bare Mo(110) vs. a-Ta<sub>2</sub>O<sub>5</sub> (4.7 OH/nm²), initial uptake of MoCl5 after the inhibitor aniline (100 Pa; a layer with a one-molecule gap in each cell wherever it stays), 10 Pa precursor partial pressure
functional: transition-state theory on optB88-vdW//r2SCAN+rVV10 (no better than guessing on published processes)
remark: r2SCAN+rVV10 missed its lab check on sticking probabilities; first steps on ideal surfaces, not a film's selectivity; one patch of a glass that a learned potential made; the slab has a lower form; this approach missed its lab check on selectivity; uptake on Mo(110) may be too high; uptake on Ta2O5 may be too low
log10 of the uptake rate on Mo(110) over that on Ta2O5 (400 °C): 2.7
log10 of the uptake rate on Mo(110) over that on Ta2O5 (550 °C): 2.9